Simulation summary

1. Mg<sub>2</sub>TaNb<sub>3</sub>N<sub>6</sub> in C2/m: r²SCAN minimum Mg–N interatomic distance 2.12 Å, minimum Ta–N interatomic distance 2.12 Å, minimum Nb–N interatomic distance 2.15 Å
2. AgAl<sub>2</sub>OCl<sub>5</sub> in Pbca: r2SCAN with spin–orbit coupling E<sub>g</sub> (r2SCAN+SOC) 3.95 eV
3. TiTaZn<sub>2</sub> in P4mm: r²SCAN saturation magnetic polarisation J<sub>s</sub> 0.14 T, P(E<sub>F</sub>) 21 %
4. Ca<sub>2</sub>Pt<sub>5</sub>Cu<sub>2</sub>In in P4/mbm: r²SCAN interband contribution to ε<sub>2</sub> at 0.5 eV 90, interband contribution to ε<sub>2</sub> at 0.75 eV 58, interband contribution to ε<sub>2</sub> at 1 eV 31, interband contribution to ε<sub>2</sub> at 1.25 eV 27, interband contribution to ε<sub>2</sub> at 1.5 eV 25, interband contribution to ε<sub>2</sub> at 2 eV 19
5. BiMgAuTe<sub>3</sub> in P2<sub>1</sub>/m: r2SCAN+rVV10 6s-projected local density of states at the Fermi level per eV per bismuth atom 0.011, 6p-projected local density of states at the Fermi level per eV per bismuth atom 0.57, 5d-projected local density of states at the Fermi level per eV per gold atom 0.12, 5s-projected local density of states at the Fermi level per eV per tellurium atom 0.012, 5p-projected local density of states at the Fermi level per eV per tellurium atom 0.21
6. RhGe<sub>4</sub>P<sub>4</sub> in P1: r²SCAN g(E<sub>F</sub>) 0.35 per eV per atom
7. tavorite LiV(PO<sub>4</sub>)F: r2SCAN+U F 2p electron count per atom (filled states) 5.7, occupied F 2p band center relative to the valence band maximum -5.58 eV
8. TmPtP in P-6m2: r²SCAN L* 71, CIELAB a* 2, yellowness (b*) 7, CIELAB chroma C* 7
9. SnIrS3 in P21/m: r2SCAN+rVV10 L* 70, CIELAB a* 5, yellowness (b*) 5, CIELAB chroma C* 7
10. LiSr<sub>3</sub>Bi<sub>2</sub>H in Pnma: r2SCAN+rVV10 Bi 6s electron count per atom (filled states) 1.8, occupied Bi 6s band center relative to the valence band maximum -9.78 eV, Bi 6p electron count per atom (filled states) 4.9, occupied Bi 6p band center relative to the valence band maximum -1.19 eV, H 1s electron count per atom (filled states) 1.6, occupied H 1s band center relative to the valence band maximum -3.47 eV
11. Rb3AlCl6 in P21/c: r2SCAN with spin–orbit coupling SOC-induced valence-band spin splitting 0.00 meV, valence-band linear Rashba/Dresselhaus spin-splitting coefficient 0.00 eV Å, conduction-band spin splitting 0.00 meV, SOC-induced spin-splitting parameter α (conduction band) 0.00 eV Å
12. TmNiC<sub>2</sub> in Amm2: r²SCAN Drude plasma frequency 3.34 eV, RMS Fermi velocity 4.62 ×10⁵ m/s, resistivity–mean free path product (ρλ) 21.0 ×10⁻¹⁶ Ω m², minimum plasma energy ħω_p 1.90 eV, ħω_p (max) 4.83 eV, ρ<sub>0λ</sub> along the best axis 9.96 ×10⁻¹⁶ Ω m²